Calculated properties

ZnTiSi in Cmcm; PET-OMAD-S (machine-learned potential); bulk modulus B0: 115 GPa